According to r2SCAN, an H atom (neighbours Zn at 1.75 Å (which has 3 O), Zn at 1.77 Å (3 O); nearest O at 2.56 and 2.71 Å) at an O vacancy with one H 2.1 Å away (charge 0; as H on metal; the missing O was bonded to 2 In and 1 Zn; the metals nearest to the vacant site are In at 2.1 Å, In at 2.1 Å, Zn at 2.4 Å, Zn at 3.6 Å and Zn at 3.6 Å) in underdense amorphous InGaZnO4 of density 5.53 g/cm³ (remark: a learned potential made the glass; the structure isn't a minimum in HSE06; it may ionize in a larger cell; this form is never the stable one in HSE06) has a net s spin on the atom (in its PAW sphere) of 0.018 electrons.
According to LAK on r²SCAN geometries, an O atom (neighbours Ga at 1.92 Å (which has 4 O), Ga at 2.00 Å (4 O), Ga at 2.05 Å (5 O), Zn at 2.20 Å (4 O); 2.88 Å from the defect) at an O vacancy (charge +1; the missing O was bonded to 3 Ga; nearest metals Ga at 1.6 Å, Ga at 2.1 Å, Ga at 2.2 Å, Ga at 3.1 Å and Zn at 3.3 Å) in amorphous ternary oxide containing gallium and zinc in a mole ratio of 2 to 1 (remark: a learned potential made the glass; this form is never the stable one in HSE06) has a net s spin on the atom (in its PAW sphere) of 0.004 electrons and a net p spin on the atom (in its PAW sphere) of 0.050 electrons.
At the LAK on r²SCAN geometries level, a Ga atom (neighbours O at 1.79, 1.85 and 1.96 Å; nearest metal Zn at 2.88 Å; 1.83 Å from the defect) with the most spin in its sphere at an O vacancy with one H 3.8 Å away (charge 0; as H on metal; the missing O was bonded to 2 In and 1 Zn; the metals nearest to the vacant site are Zn at 1.6 Å, Ga at 1.8 Å, Zn at 2.2 Å, Zn at 3.1 Å and In at 3.1 Å) in non-crystalline In–Ga–Zn oxide with [In]:[Ga]:[Zn] = 2:1:2 (remark: a learned potential made the glass; this form is never the stable one in HSE06) shows a net s spin on the atom (in its PAW sphere) of 0.078 electrons, a net p spin on the atom (in its PAW sphere) of 0.089 electrons and a net d spin on the atom (in its PAW sphere) of 0.014 electrons.
At the HSE06 on r²SCAN geometries level, an In atom (neighbours O at 2.03, 2.09, 2.14, 2.24 and 2.46 Å; nearest metal Ga at 3.19 Å; 2.17 Å from the defect) at an O vacancy with one H 2.3 Å away (charge 0; as H on metal; the missing O was bonded to 1 In and 2 Ga; the metals nearest to the vacant site are Ga at 1.7 Å, Ga at 2.0 Å, In at 2.2 Å, Zn at 3.1 Å and Ga at 3.2 Å) in amorphous In-Ga-Zn oxide (In:Ga:Zn = 1:4:1) (remark: a learned potential made the glass; this form is never the stable one in HSE06) shows a net s spin on the atom (in its PAW sphere) of 0.008 electrons, a net p spin on the atom (in its PAW sphere) of 0.005 electrons and a net d spin on the atom (in its PAW sphere) of 0.003 electrons.
At the HSE06 on r²SCAN geometries level, an O atom (neighbours In at 2.16 Å (which has 4 O), In at 2.31 Å (6 O), In at 2.33 Å (5 O), In at 2.59 Å (5 O), In at 2.62 Å (5 O); 2.99 Å from the defect) at an O vacancy (charge +1; the missing O was bonded to 3 In; nearest metals In at 2.2 Å, In at 2.3 Å, In at 2.8 Å, Zn at 3.6 Å and In at 3.7 Å) in non-crystalline In–Ga–Zn oxide with [In]:[Ga]:[Zn] = 10:1:1 (remark: a learned potential made the glass; it may ionize in a larger cell; this form is never the stable one in HSE06) shows a net s spin on the atom (in its PAW sphere) of 0.010 electrons and a net p spin on the atom (in its PAW sphere) of 0.081 electrons.
At the LAK on r²SCAN geometries level, an H atom (neighbours Zn at 1.66 Å (which has 4 O), In at 2.15 Å (5 O), In at 2.36 Å (5 O); nearest O at 2.42 and 2.47 Å) at an O vacancy with one H 2.9 Å away (charge 0; as H on metal; the missing O was bonded to 2 In, 1 Ga and 1 Zn; the metals nearest to the vacant site are Ga at 1.6 Å, In at 2.2 Å, In at 2.3 Å, Zn at 2.4 Å and Ga at 3.2 Å) in amorphous In-Ga-Zn oxide (In:Ga:Zn = 3:1:1) (remark: a learned potential made the glass; the structure isn't a minimum in HSE06; it may ionize in a larger cell; this form is never the stable one in HSE06) shows a net s spin on the atom (in its PAW sphere) of 0.012 electrons.
According to r2SCAN, an O atom (neighbours Ga at 1.82 Å (which has 3 O), Zn at 1.93 Å (5 O), Ga at 2.00 Å (5 O); 3.63 Å from the defect) at an O vacancy holding one H (charge 0; as H on metal; the missing O was bonded to 3 Ga; nearest metals Ga at 1.8 Å, Ga at 1.9 Å, Ga at 2.5 Å, Ga at 3.0 Å and Zn at 3.0 Å) in amorphous ternary oxide containing gallium and zinc in a mole ratio of 5 to 1 (remark: a learned potential made the glass; this form is never the stable one in HSE06) has a net s spin on the atom (in its PAW sphere) of 0.004 electrons and a net p spin on the atom (in its PAW sphere) of 0.054 electrons.
According to HSE06 on r²SCAN geometries, a Ga atom (neighbours O at 1.82, 1.86, 1.88 and 1.89 Å; nearest metal Ga at 3.04 Å; 2.93 Å from the defect) at an O vacancy with one H 3.7 Å away (charge 0; as H on metal; the missing O was bonded to 3 Ga; the metals nearest to the vacant site are Ga at 1.7 Å, In at 2.2 Å, In at 2.3 Å, In at 3.0 Å and Ga at 3.4 Å) in amorphous In-Ga oxide (In:Ga = 1:2) (remark: a learned potential made the glass; this form is never the stable one in HSE06) has a net s spin on the atom (in its PAW sphere) of 0.005 electrons, a net p spin on the atom (in its PAW sphere) of 0.005 electrons and a net d spin on the atom (in its PAW sphere) of 0.001 electrons.
According to r2SCAN, an O atom (neighbours Zn at 1.93 Å (which has 3 O), In at 2.07 Å (4 O), In at 2.14 Å (6 O); 2.59 Å from the defect) at an O vacancy with one H 2.0 Å away (charge 0; as H on metal; the missing O was bonded to 1 In, 1 Ga and 1 Zn; the metals nearest to the vacant site are Ga at 1.7 Å, In at 2.3 Å, Zn at 2.6 Å, Zn at 2.9 Å and Ga at 3.4 Å) in non-crystalline In–Ga–Zn oxide with [In]:[Ga]:[Zn] = 2:1:1 (remark: a learned potential made the glass; this form is never the stable one in HSE06) has a net s spin on the atom (in its PAW sphere) of 0.002 electrons and a net p spin on the atom (in its PAW sphere) of 0.057 electrons.
According to r2SCAN, a Ga atom (neighbours O at 1.90, 1.94, 1.96 and 1.97 Å; nearest metal In at 2.94 Å; 1.96 Å from the defect) at an O vacancy with one H 2.8 Å away (charge 0; as H on metal; the missing O was bonded to 1 In, 1 Ga and 2 Zn; the metals nearest to the vacant site are Ga at 2.0 Å, In at 2.0 Å, Zn at 2.2 Å, Zn at 2.5 Å and In at 3.6 Å) in non-crystalline In–Ga–Zn oxide with [In]:[Ga]:[Zn] = 3:2:1 (remark: a learned potential made the glass; it may ionize in a larger cell; this form is never the stable one in HSE06) has a net s spin on the atom (in its PAW sphere) of 0.040 electrons, a net p spin on the atom (in its PAW sphere) of 0.038 electrons and a net d spin on the atom (in its PAW sphere) of 0.012 electrons.
According to r2SCAN, an O atom (neighbours Zn at 1.96 Å (which has 4 O), In at 2.06 Å (3 O), In at 2.06 Å (4 O); 4.24 Å from the defect) at an O vacancy holding one H (charge 0; as H on metal; the missing O was bonded to 1 Ga and 2 Zn; nearest metals Ga at 1.9 Å, Zn at 2.0 Å, Zn at 2.3 Å, In at 2.8 Å and Zn at 3.5 Å) in non-crystalline In–Ga–Zn oxide with [In]:[Ga]:[Zn] = 1:1:4 (remark: a learned potential made the glass; it may ionize in a larger cell; this form is never the stable one in HSE06) has a net s spin on the atom (in its PAW sphere) of 0.007 electrons and a net p spin on the atom (in its PAW sphere) of 0.094 electrons.
According to r2SCAN, an O atom (neighbours Zn at 1.87 Å (which has 3 O), Zn at 1.94 Å (4 O), Zn at 2.03 Å (4 O), Zn at 2.04 Å (4 O); 2.04 Å from the defect) at an O vacancy holding one H (charge 0; as H on metal; the missing O was bonded to 4 Zn; nearest metals Zn at 1.9 Å, Zn at 2.1 Å, Zn at 2.1 Å, Zn at 2.7 Å and Zn at 3.3 Å) in amorphous ternary oxide containing indium and zinc in a mole ratio of 1 to 3 (remark: a learned potential made the glass; the structure isn't a minimum in HSE06; it may ionize in a larger cell; this form is never the stable one in HSE06) has a net s spin on the atom (in its PAW sphere) of 0.004 electrons and a net p spin on the atom (in its PAW sphere) of 0.037 electrons.
At the LAK on r²SCAN geometries level, an In atom (neighbours O at 2.09, 2.14, 2.21 and 2.23 Å; H at 2.14 Å; nearest metal In at 3.17 Å; 1.76 Å from the defect) at an O vacancy with one H 3.1 Å away (charge 0; as H on metal; the missing O was bonded to 3 In and 1 Zn; the metals nearest to the vacant site are In at 1.8 Å, In at 2.2 Å, In at 2.2 Å, In at 3.4 Å and In at 3.5 Å) in amorphous ternary oxide containing indium and zinc in a mole ratio of 2 to 1 (remark: a learned potential made the glass; the structure isn't a minimum in HSE06; this form is never the stable one in HSE06) shows a net s spin on the atom (in its PAW sphere) of 0.044 electrons, a net p spin on the atom (in its PAW sphere) of 0.047 electrons and a net d spin on the atom (in its PAW sphere) of 0.010 electrons.
According to LAK on r²SCAN geometries, an In atom (neighbours O at 2.17, 2.24, 2.24, 2.24 and 2.31 Å; nearest metal Ga at 2.96 Å; 1.95 Å from the defect) with the most spin in its sphere at an O vacancy with one H 3.2 Å away (charge 0; as H on metal; the missing O was bonded to 4 In; the metals nearest to the vacant site are In at 1.9 Å, In at 2.0 Å, In at 2.4 Å, In at 3.8 Å and In at 3.8 Å) in amorphous ternary oxide containing indium and gallium in a mole ratio of 3 to 1 (remark: a learned potential made the glass; it may ionize in a larger cell; this form is never the stable one in HSE06) has a net s spin on the atom (in its PAW sphere) of 0.141 electrons, a net p spin on the atom (in its PAW sphere) of 0.068 electrons and a net d spin on the atom (in its PAW sphere) of 0.003 electrons.
At the LAK on r²SCAN geometries level, an H atom (neighbours Zn at 1.67 Å (which has 3 O), In at 2.22 Å (4 O); nearest O at 2.82 and 2.96 Å) at an O vacancy holding one H (charge 0; as H on metal; the missing O was bonded to 2 In and 1 Zn; nearest metals Zn at 2.0 Å, In at 2.1 Å, In at 2.6 Å, Zn at 2.8 Å and Zn at 3.0 Å) in amorphous ternary oxide containing indium and zinc in a mole ratio of 1 to 5 (remark: a learned potential made the glass; it may ionize in a larger cell; this form is never the stable one in HSE06) shows a net s spin on the atom (in its PAW sphere) of 0.031 electrons.
According to HSE06 on r²SCAN geometries, an O atom (neighbours Zn at 1.89 Å (which has 4 O), Zn at 1.96 Å (3 O), Zn at 1.99 Å (4 O), In at 2.44 Å (6 O); 3.7 Å from the defect) at an O vacancy holding one H (charge 0; as H on metal; the missing O was bonded to 1 In and 3 Zn; nearest metals Zn at 2.0 Å, Zn at 2.3 Å, Zn at 2.3 Å, In at 2.4 Å and Zn at 2.7 Å) in amorphous In-Zn oxide (In:Zn = 1:2) (remark: a learned potential made the glass; it may ionize in a larger cell; this form is never the stable one in HSE06) has a net s spin on the atom (in its PAW sphere) of 0.008 electrons and a net p spin on the atom (in its PAW sphere) of 0.070 electrons.
At the r2SCAN level, an O atom (neighbours Ga at 1.81 Å (which has 4 O), Zn at 1.95 Å (4 O), In at 2.06 Å (4 O); 2.77 Å from the defect) at an O vacancy with one H 3.1 Å away (charge 0; as H on metal; the missing O was bonded to 2 Ga and 1 Zn; the metals nearest to the vacant site are In at 1.9 Å, Zn at 2.2 Å, Ga at 2.7 Å, In at 3.0 Å and Ga at 3.1 Å) in non-crystalline In–Ga–Zn oxide with [In]:[Ga]:[Zn] = 1:1:2 (remark: a learned potential made the glass; it may ionize in a larger cell; this form is never the stable one in HSE06) shows a net s spin on the atom (in its PAW sphere) of 0.008 electrons and a net p spin on the atom (in its PAW sphere) of 0.069 electrons.
At the LAK on r²SCAN geometries level, an In atom (neighbours O at 2.05, 2.09, 2.13, 2.15 and 2.16 Å; nearest metal Zn at 3.03 Å; 2.49 Å from the defect) at an O vacancy holding one H (charge 0; as H on metal; the missing O was bonded to 1 In and 2 Ga; nearest metals Ga at 1.8 Å, Ga at 2.0 Å, In at 2.5 Å, In at 2.6 Å and Ga at 3.5 Å) in non-crystalline In–Ga–Zn oxide with [In]:[Ga]:[Zn] = 2:3:1 (remark: a learned potential made the glass; it may ionize in a larger cell; this form is never the stable one in HSE06) shows a net s spin on the atom (in its PAW sphere) of 0.004 electrons, a net p spin on the atom (in its PAW sphere) of 0.000 electrons and a net d spin on the atom (in its PAW sphere) of 0.000 electrons.
According to HSE06 on r²SCAN geometries, a Zn atom (neighbours O at 1.93, 1.95 and 1.99 Å; nearest metal Zn at 2.89 Å; 1.74 Å from the defect) at an O vacancy with one H 3.2 Å away (charge 0; as H on metal; the missing O was bonded to 2 Ga and 1 Zn; the metals nearest to the vacant site are Ga at 1.6 Å, Zn at 1.7 Å, Zn at 2.6 Å, Ga at 3.1 Å and Ga at 3.2 Å) in amorphous ternary oxide containing gallium and zinc in a mole ratio of 1 to 1 (remark: a learned potential made the glass; this form is never the stable one in HSE06) has a net s spin on the atom (in its PAW sphere) of 0.029 electrons, a net p spin on the atom (in its PAW sphere) of 0.042 electrons and a net d spin on the atom (in its PAW sphere) of 0.012 electrons.
According to r2SCAN, a Zn atom (neighbours O at 1.95, 1.97, 2.00 and 2.12 Å; nearest metal Zn at 2.82 Å; 4.72 Å from the defect) at an O vacancy holding one H (charge 0; as H on metal; the missing O was bonded to 1 In, 2 Ga and 1 Zn; nearest metals Zn at 1.7 Å, Ga at 1.9 Å, Ga at 2.3 Å, In at 2.7 Å and Ga at 3.2 Å) in non-crystalline In–Ga–Zn oxide with [In]:[Ga]:[Zn] = 1:3:6 (remark: a learned potential made the glass; it may ionize in a larger cell; this form is never the stable one in HSE06) has a net s spin on the atom (in its PAW sphere) of 0.008 electrons, a net p spin on the atom (in its PAW sphere) of 0.011 electrons and a net d spin on the atom (in its PAW sphere) of 0.015 electrons.
According to r2SCAN, an O atom (neighbours Zn at 1.94 Å (which has 3 O), Zn at 2.01 Å (4 O), In at 2.11 Å (5 O), In at 2.19 Å (6 O); 2.62 Å from the defect) at an O vacancy with one H 2.7 Å away (charge 0; as H on metal; the missing O was bonded to 2 In and 1 Zn; the metals nearest to the vacant site are In at 1.7 Å, Zn at 2.1 Å, In at 2.2 Å, In at 3.1 Å and Zn at 3.7 Å) in amorphous ternary oxide containing indium and zinc in a mole ratio of 1 to 1 (remark: a learned potential made the glass; this form is never the stable one in HSE06) has a net s spin on the atom (in its PAW sphere) of 0.003 electrons and a net p spin on the atom (in its PAW sphere) of 0.038 electrons.
According to HSE06 on r²SCAN geometries, a Ga atom (neighbours O at 1.84, 1.85, 1.86 and 1.92 Å; nearest metal Zn at 2.82 Å; 4.86 Å from the defect) at an O vacancy with one H 3.6 Å away (charge 0; as H on metal; the missing O was bonded to 1 Ga and 3 Zn; the metals nearest to the vacant site are Zn at 1.4 Å, Ga at 1.8 Å, Ga at 3.2 Å, Zn at 3.4 Å and Ga at 3.6 Å) in non-crystalline In–Ga–Zn oxide with [In]:[Ga]:[Zn] = 1:3:2 (remark: a learned potential made the glass; this form is never the stable one in HSE06) has a net s spin on the atom (in its PAW sphere) of 0.004 electrons, a net p spin on the atom (in its PAW sphere) of 0.004 electrons and a net d spin on the atom (in its PAW sphere) of 0.001 electrons.